Calculated properties

With hybrid DFT (HSE06), we obtain for Zn-site Cd in Sc4Pd2NiZn (space group R-3m) (1 in 4) a density of states within about 0.4 eV of the Fermi level of 0.543 states/eV per atom.

With r²SCAN+rVV10, we obtain for substitutional vanadium in fcc Cu (3.7% V) a density of states within about 0.4 eV of the Fermi level of 0.363 states/eV per atom, a spin polarisation near the Fermi level of 14.81 %, a net spin moment of the cell of 2.794 μB and a largest spin moment on one atom of 2.084 μB.

Calculations on MgSc2Zn (space group Fm-3m) with DFT (PBEsol) yield a density of states within about 0.4 eV of the Fermi level of 0.943 states/eV per atom.

Calculations on Rh2AgZn3 (space group Cmmm) with DFT-LDA yield a density of states within about 0.4 eV of the Fermi level of 0.242 states/eV per atom.

With hybrid DFT (HSE06), we obtain for Ag-site Y in L12 Pt3Ag (space group Pm-3m) (1 in 8) a density of states within about 0.4 eV of the Fermi level of 0.665 states/eV per atom.

With DFT (r2SCAN), we obtain for a neutral vacant Yb site in YbBi2O4Cl (space group P4/mmm) (32-atom cell) a density of states within about 0.4 eV of the Fermi level of 0.607 states/eV per atom.

Calculations on a neutral vacant Ni site (5-fold site) in Ca2Ni3AlSi4 (space group P-4m2) (30-atom cell) with DFT (PBEsol) yield a density of states within about 0.4 eV of the Fermi level of 0.409 states/eV per atom.

Calculations on Hg substituting for Al in Pt7Al (space group Fm-3m) (1 in 4) with DFT (r2SCAN) yield a density of states within about 0.4 eV of the Fermi level of 0.947 states/eV per atom.